DFT results

| formula | symmetry | system | theory | mean outward shift of the defect site's first shell of neighbours [Å] | largest shift of a host atom [Å] |
|---|---|---|---|---|---|
| LaY2LuO6 | P3m1 | neutral O vacancy (next to 3 La, 6 O and 3 Y), 30-atom cell | DFT (PBEsol) | 0.022 | 0.065 |
| Au2Pb | I41/amd, No. 141 | neutral Pb vacancy, -0.8% biaxial strain in the (001) plane, 24-atom supercell | DFT (PBEsol) | -0.066 | 0.380 |